First-principles data

We ran r2SCAN meta-GGA on a vacancy of O in Si2N2O [Cmc21] (charge +2, atom: O with 2 Si at 1.62 Å, 3.3 Å from the defect) (remark: the vacancy's electrons may be shared out unevenly) and found that its net Bader charge on O in the ground state is -1.63 e and its Bader charge difference Δq of O (defective minus pristine crystal) is 0.01 e.
When the dissociation of adsorbed SiClN(CH3)2 into adsorbed N(CH3)2 and SiCl on Si-terminated C49 TiSi2(021) (lattice parameters a < c < b) is calculated with optB88-vdW//rev-vdW-DF2 (remark: the same calculation in rev-vdW-DF2 missed its lab check), the transition-state energy relative to the adsorbed reactant is 0.33 eV.
We ran r2SCAN+rVV10 on wurtzite GaN alloyed with Gd at 8.33% of the cation sites ((0001) film at -1% biaxial strain, one quasi-random Ga44Gd4N48 cell) (remark: not checked against measurements) and found that its a-axis lattice parameter is 3.203 angstrom and its cell length c is 5.254 angstrom.
We ran a mean-field microkinetic model on RPBE//rev-vdW-DF2 (worse than guessing on published processes) on thermal (plasma-free) ALD of Ir on Ir(111), IrF6 + CH3OH chemistry (doses: 10 Pa for 2 s then 100 Pa for 10 s, with 5 s purges) (remark: this model missed its lab check; etching; that may be false, as this functional puts deposition too far uphill; etching may be this functional's error) and found that its net Ir GPC at 400 °C is -4.3 atoms/nm².